- BH2 adsorbed on Mo(321) precovered with 6.3 Br per nm², 1.11 nm² cell: rev-vdW-DF2 nearest-neighbour B_ads–Mo_surf distance 2.26 Å, nearest-neighbour H_ads–Mo_surf distance 1.94 Å, longest boron-hydrogen bond length in the adsorbate 1.29 Å